DFT results

r2SCAN predicts that tetragonal ordered Cd0.4Hg0.2Zn0.4Te (space group I-4m2) has a m_h* (harmonic average over directions) of 0.174 m_0.
HSE12 gives orthorhombic Sc2PSe (space group Pmmn) ((001)-plane biaxial strain: -0.75%) a N(E) within ~0.2 eV of E_F of 0.224 states/eV per atom, a strain-induced change in total energy of 1.452 meV per atom and a ⟨σ_∥⟩ (tension positive) of -1.649 GPa.